| formula | space group | method | result |
|---|---|---|---|
| monoclinic C4H4CdCl2N6 | C2/c | r2SCAN+rVV10 | shortest C–H distance 1.08 Å; shortest C–N distance 1.30 Å; shortest Cd–N distance 2.36 Å; shortest Cd–Cl distance 2.58 Å |
| tetragonal CoO2Rb | I-42d | r2SCAN+U | shortest Co–O distance 1.85 Å; shortest Rb–O distance 2.92 Å |
| orthorhombic tricobalt boride | Pnma | r2SCAN meta-GGA | shortest Co–B distance 2.01 Å |
| orthorhombic AlMgSr | Imm2 | r2SCAN meta-GGA | NN Al–Al separation 2.86 Å; shortest Mg–Al distance 2.92 Å; shortest Sr–Al distance 3.42 Å; shortest Sr–Mg distance 3.47 Å |
| Li2CrV(PO4)2(OH)2 | P-1 | r2SCAN+U | shortest H–O distance 0.98 Å; shortest P–O distance 1.53 Å; shortest Cr–O distance 1.98 Å; shortest Li–O distance 1.98 Å; shortest V–O distance 1.99 Å |
| tetragonal CaF8GdNa2 | I-4m2 | r2SCAN meta-GGA | shortest Gd–F distance 2.28 Å; shortest Ca–F distance 2.34 Å; shortest Na–F distance 2.39 Å |
| orthorhombic Ac2InLiS5 | Cmc21 | r2SCAN meta-GGA | shortest Li–S distance 2.33 Å; shortest In–S distance 2.48 Å; shortest Ac–S distance 3.02 Å |
| LiHgGaF6 | P-31c | r2SCAN meta-GGA | shortest Ga–F distance 1.89 Å; shortest Li–F distance 2.00 Å; shortest Hg–F distance 2.32 Å |
| cubic F6HgTh | Fm-3m | r2SCAN meta-GGA | shortest Th–F distance 2.23 Å; shortest Hg–F distance 2.30 Å |
| CuSO4 | P-42c | r2SCAN meta-GGA | shortest S–O distance 1.49 Å; shortest Cu–O distance 1.96 Å |
| CaRhIrAs2 | I-4m2 | r2SCAN meta-GGA | shortest Ir–As distance 2.45 Å; shortest Rh–As distance 2.45 Å; shortest Ca–As distance 3.22 Å |
| hexagonal Fr3H9Rh2 | P63/mmc | r2SCAN meta-GGA | shortest Rh–H distance 1.59 Å; shortest Fr–H distance 3.22 Å |